Computed values

Q: What does r2SCAN+rVV10 give for TeSe₂ [R-3m, no. 166]?
A: The mean atomic volume is 30.6 Å³ per atom.

Q: What does r2SCAN with spin–orbit coupling give for C12H9AuCl3N3 [P-1]?
A: The valence-band spin splitting is 0.00 meV, the valence-band linear Rashba/Dresselhaus spin-splitting coefficient is 0.00 eV Å, the spin-splitting energy ΔE (CB) is 0.00 meV and the conduction-band spin-splitting coefficient α is 0.00 eV Å.